At the HSE06@PBE level, a (001) slab of Li<sub>2</sub>HOI [Pnma] (6.5 Å film) shows a calculated lowest direct band-gap energy E<sub>dir</sub> of 4.944 eV.